{"compound": "Ruddlesden-Popper Sr4Ti3O10 supercell (2 f.u.) in which Hf replaces 1 of the Ti atoms", "system": "stress-free, space group C2/m, the ideal Ruddlesden-Popper cell's axes a ≤ b, single domain at 0 K and fixed strain", "method": "r²SCAN+rVV10 with PBEsol's Born charges and ε∞", "remark": "this method missed its lab check", "mean static permittivity": 120, "static permittivity along a": 158, "static permittivity along b": 158, "static permittivity along c": 43.5}
{"compound": "P42/nmc ZrO2 with 12.5 cation% Ce layered plane by plane into adjacent cation planes normal to the polar phase's b-axis", "system": "stress-free, Zr28Ce4O64 cell", "method": "HSE06", "remark": "the same calculation in r2SCAN+rVV10 missed its lab check", "mean static permittivity (at fixed strain)": 51.9, "lowest principal static permittivity (at fixed strain)": 20.5, "middle principal static permittivity (at fixed strain)": 64.9, "highest principal static permittivity (at fixed strain)": 70.3}
{"compound": "aluminum–scandium co-doped tetragonal Hf0.5Zr0.5O2 (P42/nmc), on 3.12% and 3.12% of cation sites respectively, with 1.56% of O sites vacant as compensation", "system": "stress-free, one quasi-random Hf15Zr15AlScO63 cell", "method": "HSE06", "remark": "the same calculation in r2SCAN+rVV10 missed its lab check; the tetragonal cell is distorted, and is tetragonal only on average", "mean static permittivity (at fixed strain)": 31.6, "lowest principal static permittivity (at fixed strain)": 19.8, "middle principal static permittivity (at fixed strain)": 35.2, "highest principal static permittivity (at fixed strain)": 39.8}
{"compound": "Sr-substituted polar orthorhombic HfO2 with Sr on 3.12% of cation sites and 1.56% of the O sites vacant to compensate it", "system": "(111) film at -2% biaxial strain, one quasi-random Hf31SrO63 cell", "method": "PBEsol", "remark": "not checked against measurements", "mean static permittivity (at fixed strain)": 21.4, "static permittivity normal to the film (at fixed strain)": 23.2, "mean optical permittivity": 5.10, "static permittivity along the long axis a (at fixed strain)": 19.1, "static permittivity along b (at fixed strain)": 22.6, "static permittivity along the polar axis c (at fixed strain)": 22.5}
{"compound": "charge-compensated Tm-doped tetragonal Hf0.5Zr0.5O2 (P42/nmc) with Tm on 18.8% of cation sites and vacancies on 4.69% of O sites", "system": "stress-free, one quasi-random Hf13Zr13Tm6O61 cell", "method": "PBEsol", "remark": "the same calculation in r2SCAN+rVV10 missed its lab check; nearer to cubic than to tetragonal", "mean static permittivity (at fixed strain)": 36.4, "lowest principal static permittivity (at fixed strain)": 29.3, "middle principal static permittivity (at fixed strain)": 34.0, "highest principal static permittivity (at fixed strain)": 46.0}
{"compound": "P21/c HfO2 co-doped with 12.5% La and 6.25% Ge on the cation sublattice, charge-compensated by vacancies on 3.12% of O sites", "system": "stress-free, one quasi-random Hf26La4Ge2O62 cell", "method": "r²SCAN+rVV10", "remark": "the monoclinic phase is strongly distorted", "mean static permittivity (at fixed strain)": 19.5, "lowest principal static permittivity (at fixed strain)": 16.0, "middle principal static permittivity (at fixed strain)": 20.5, "highest principal static permittivity (at fixed strain)": 22.1}
{"compound": "tetragonal (P42/nmc) HfO2 with Te on 12.5% of the cation sites", "system": "stress-free, one quasi-random Hf28Te4O64 cell", "method": "r2SCAN", "remark": "the same calculation in r2SCAN+rVV10 missed its lab check; the tetragonal cell is distorted, and is tetragonal only on average", "mean static permittivity (at fixed strain)": 35.5, "lowest principal static permittivity (at fixed strain)": 22.1, "middle principal static permittivity (at fixed strain)": 35.8, "highest principal static permittivity (at fixed strain)": 48.7}
{"compound": "rocksalt-structured MgO", "system": "(111) film clamped to the lattice of VN, space group R-3m, pseudocubic axes a ≤ b ≤ c, single domain at 0 K and fixed strain", "method": "LDA", "remark": "not checked against measurements; r2SCAN+rVV10 misses the rise in permittivity seen in real (Be,Mg)O films", "mean static permittivity": 8.35, "static permittivity normal to the film": 8.38, "static permittivity along a": 8.35, "static permittivity along b": 8.35, "static permittivity along c": 8.35}